Computed values

trigonal In3GaTeSe3 (P3m1), Te-site As (As_{Te}), 1 in 4 by PBE+D3(BJ) => lattice constant a 4.037 Å, lattice constant c 16.48 Å, mean distance from the doped site to its 3 nearest neighbours 2.454 Å, change in volume per atom -1.754 %
(11-20) rhombohedral ordered In0.5Al0.5P surface (R3m), 4.0 Å film by r2SCAN+rVV10 => ionization energy 5.98 eV
TiSb2 (I4/mcm), Sn substituting for Sb, 1 in 16 by LAK (remark: doubtful: the average over energy may be far from the value at the Fermi level itself, and can even change the other way) => density of states within about 0.4 eV of the Fermi level 0.389 states/eV per atom
(010) monoclinic GaAl4P4As surface (Cm), 3.9 Å film by DFT (PBE) => ionization energy 5.85 eV
tetragonal NaAgPdH4 (I-4m2) by DFT (r2SCAN) => mean electron effective mass 0.32 m_e
zinc-blende CdS (F-43m), (110) surface, 12.4 Å film by DFT (r2SCAN) => ionization energy 6.24 eV; vs experiment: CdS (phase not stated): ionisation energy 6.7 eV (single crystal, (110) face, 1x1 surface)
zinc-blende GaP (F-43m) by GFN1-xTB (tight binding) => shear modulus (Hill average) 36.94 GPa, Young's modulus (Hill average) 94.07 GPa, elastic constant C11 104.2 GPa, elastic constant C12 51.60 GPa, elastic constant C44 46.40 GPa, Poisson's ratio (Hill average) 0.273; vs experiment: shear modulus 56.5 GPa, Young's modulus 142 GPa, C11 141 GPa, C12 62.53 GPa (zincblende, single crystal, 300 K, n-type, 1-8e16 cm-3), C44 70.33 GPa (single crystal, 300 K), Poisson's ratio 0.31 (single crystal)
rhombohedral ordered Mg0.8Zn0.2O (R-3m), neutral vacancy on the O sublattice (V_{O}) (site 3 of 3), 40-atom cell, from the pure elements by PBEsol+D3(BJ) (remark: doubtful: it includes the strain energy of another functional's geometry) => formation energy 7.35 eV
(010) monoclinic TaWMo3 surface (Cm), 6.7 Å film by PET-OMat-S (machine-learned potential) => surface energy 2.89 J/m2
HfZr2TiO8 (Pmm2) by DFT (PBE) => volume 11.1 Å³/atom
cubic ZrNbF6 (Fm-3m), neutral Zr-on-Nb antisite (Zr_{Nb}), 32-atom cell by DFT (LDA) => density of states within about 0.4 eV of the Fermi level 0.736 states/eV per atom
BiSbSe2Te (C2/m) by PET-OMAD-S+D3(BJ) (machine-learned potential) => lowest optical phonon at the zone centre (negative if imaginary) 37.71 cm⁻¹
trigonal In2Ga3AlN6 (P3m1), N-site Ge (Ge_{N}) (site 5 of 6), 4.17% Ge by DFT (PBEsol) (remark: doubtful) => net spin moment of the cell 0.123 μB, largest spin moment on one atom 0.019 μB
trigonal InAlPAs (P3m1) by DFT (PBE) => volume 24.9 Å³/atom
AlGaO3 (R3c), neutral Al vacancy, 40-atom cell by r2SCAN+D3(BJ) => net spin moment of the cell 3 μB, largest spin moment on one atom 0.328 μB
(100) polar orthorhombic hafnium oxide surface (Pca2_1), 5.2 Å film by DFT (PBEsol) => ionization energy 7.44 eV
Cu3ZnPd2 (P-3m1) by DFT (PBEsol) => volume 12.8 Å³/atom
PtGe, (010) film, about 7 Å thick by WC => work function 4.80 eV
monoclinic InAl4P3As2 (Cm), neutral vacancy on the P sublattice (V_{P}) (next to 3 Al and 1 In), 30-atom cell by SCAN => calculated widest gap near the Fermi level 0.366 eV, calculated gap between filled and empty levels 0.000 eV
VFe, (110) slab, about 10 Å thick, with Al for the outermost V by DFT (PBEsol) => density of states within about 0.2 eV of the Fermi level 0.622 states/eV per atom, spin polarisation near the Fermi level -0.41 %, largest spin moment on one atom 1.044 μB
orthorhombic Ir2Rh3NiAl6 (Pmmm) by DFT (r2SCAN) => volume 13.1 Å³/atom
(11-20) rhombohedral TaNbCN surface (R3m), 6.3 Å film by SevenNet-l3i5 (machine-learned potential) => surface energy 2.15 J/m2
1T-hafnium disulfide, 2D form, 1 layer by PBE+D3(BJ) => ionization energy 6.35 eV
YAl2N3 (Cmc21), (110) surface, 5.0 Å film by DFT (LDA) => ionization energy 3.76 eV
Ti2AlC MAX phase, neutral vacancy on the Ti sublattice (V_{Ti}), 32-atom cell by PW91 => density of states within about 0.4 eV of the Fermi level 0.536 states/eV per atom
FeTi2S2Se2 (C2/m), (001) surface, 5.2 Å film by MACE-MPA-0 (machine-learned potential) => surface energy 0.98 J/m2
monoclinic Ta4MoWC2N4 (Cm) by DFT (PBEsol) => density 14.23 g/cm³, mean distance to the nearest neighbour 2.203 Å, lattice constant a 5.850 Å, lattice constant b 5.703 Å, lattice constant c 7.718 Å, β of the conventional cell 100.9 °
TiMo2 (Fmmm), Zr substituting for Ti, 25% Zr by AM05 => density of states within about 0.4 eV of the Fermi level 0.937 states/eV per atom
orthorhombic Mg3Cd2Be3S8 (Cmm2) by DFT (r2SCAN) => formation energy -1.20 eV/atom
L12 PtAu3 (Pm-3m) by SevenNet-0 (machine-learned potential) => formation energy 0.02 eV/atom
MgCd3SSe3 (R3m), (11-20) surface, 10.6 Å film by RPBE (remark: doubtful: it includes the strain energy of another functional's geometry) => surface energy 0.27 J/m2
(100) orthorhombic GaAl2P2N surface (Imm2), 3.6 Å film by DFT (PBEsol) => surface energy 0.81 J/m2